1. freestanding (111) film of cubic-phase CeO2 (fluorite, space group Fm-3m) with a thickness of 6 cation layers, 1 Hf_Ce in a bare 1×2 cell of 102 Å², dopants in the first subsurface cation layer: r²SCAN+rVV10 (remark: not checked against measurements) mean effective coordination number of Hf 7.9, mean bond length of Hf 2.234 Å, mean Bader charge of Hf 2.70 e, mean change in the bond vectors far from the dopants 0.00 Å